ωB97X-D3(BJ) run on TiI4 + AlH3 → TiHI3 + AlH2I (gas-phase ligand exchange) finished: Ti-I distance (reacting bond in the first reactant) = 2.49 Å, Ti-I Mayer bond order (reacting bond in the first reactant) = 1.33, Hirshfeld charge on the Ti in the first reactant = 0.17 e, Al-H distance (reacting bond in the second reactant) = 1.59 Å, Al-H Mayer bond order (reacting bond in the second reactant) = 0.95, Hirshfeld charge on the Al in the second reactant = 0.49 e
ωB97X-D3(BJ) run on vapor-phase SiCl2 insertion into a bond of TiI4 producing Ti(SiCl2I)I3 finished: Ti-I distance (reacting bond in the first reactant) = 2.49 Å, Ti-I Mayer bond order (reacting bond in the first reactant) = 1.33, Hirshfeld charge on the Ti in the first reactant = 0.17 e
ωB97X-D3(BJ) run on product adduct in the gas-phase ligand-exchange reaction of TiI4 with Al(C2H5)3 to give Ti(C2H5)I3 and Al(C2H5)2I, singlet state finished: Ti-I distance (bond that the reaction breaks) = 2.80 Å, Ti-I Mayer bond order (bond that the reaction breaks) = 0.66, Al-C distance (bond that the reaction breaks) = 5.09 Å, Al-C Mayer bond order (bond that the reaction breaks) = 0.00, Ti-C distance (bond that the reaction forms) = 2.03 Å, Ti-C Mayer bond order (bond that the reaction forms) = 1.17